Compound	Case	Functional	Remark	Result
bare Ru(0001)	TiBr4 adsorbed on a full inhibitor layer of (dimethylamino)trimethylsilane (bound by SiMe3(NMe2) → SiC5H14N* + ½ H2; 1.9 per nm²), less one molecule per cell,, 1.57 nm² cell, gas at 10 Pa	transition-state theory on r2SCAN+rVV10	not checked against measurements; with estimated vibrations	log₁₀ of the equilibrium fractional surface coverage of the undissociated molecule at 400 °C, reactions excluded 0.0
bare Cu(111)	reaction [C4H9S]* + Ta(NtBu)(NMe2)3 → NMe2* + [C4H9S]Ta(NtBu)(NMe2)2* (Ta(NtBu)(NMe2)3 = (tert-butylimido)tris(dimethylamido)tantalum) at a full inhibitor layer of butanethiol (bound by BuSH → C4H9S* + ½ H2; 6.1 per nm²), less one molecule per cell,, 1.48 nm² cell, gas at 10 Pa	transition-state theory on optB88-vdW//r2SCAN+rVV10	not checked against measurements; a higher saddle may lie on the way; a surface atom is drawn up, over an unknown barrier; an inhibitor lifts off the surface, over an unknown barrier; an unconfirmed saddle; includes a rearrangement of the surface; the top may be a constrained point on the way into the layer; with estimated vibrations	log10(k/s⁻¹) from the adsorbed state at 250 °C -9.4